First-principles data

Task: estimate the RPBE result for In3 cluster on Cu(100) (most favorable adsorption geometry found, cluster unreacted with the surface) (remark: the same calculation in r2SCAN+rVV10 missed its lab check).
Answer: binding energy per atom against isolated adatoms (positive if bound) -0.01 eV, energy to detach one atom as an isolated adatom -0.03 eV and binding energy per atom against free atoms (positive if bound) 2.28 eV

Q: What does r2SCAN+rVV10 give for Ir_n (n = 5) on an α-cristobalite SiO2(101) slab carrying 4.9 surface NH2 groups/nm² (most favorable adsorption geometry found, cluster unreacted with the surface) (remark: this method missed its lab check; may include a change of the surface itself; rests on an intact structure that is metastable against reacting with the surface; the surface is metastable, as it has a lower form)?
A: The binding energy per atom against isolated adatoms (positive if bound) is 1.28 eV, the energy to detach one atom as an isolated adatom is 1.94 eV, the energy per atom relative to the bulk metal is 3.26 eV, the binding energy per atom against free atoms (positive if bound) is 4.32 eV and the energy to split into adsorbed clusters of 3 and 2 atoms is 2.97 eV.

Task: estimate the DFT (PBEsol) result for Mo3 cluster adsorbed on monolayer MoSe2 (most favorable adsorption geometry found, cluster unreacted with the surface) (remark: the same calculation in r2SCAN+rVV10 missed its lab check; rests on an intact structure that is metastable against reacting with the surface; the flat form isn't level).
Answer: binding energy per atom against isolated adatoms (positive if bound) 2.22 eV, energy to detach one atom as an isolated adatom 3.21 eV, energy per atom relative to the bulk metal 3.63 eV and binding energy per atom against free atoms (positive if bound) 3.49 eV

Task: estimate the RPBE result for W_5/TiC(100) (clean surface) (most favorable adsorption geometry found, cluster unreacted with the surface) (remark: the same calculation in r2SCAN+rVV10 missed its lab check).
Answer: binding energy per atom against isolated adatoms (positive if bound) 1.20 eV, energy to detach one atom as an isolated adatom 1.35 eV, energy per atom relative to the bulk metal 1.87 eV and binding energy per atom against free atoms (positive if bound) 5.78 eV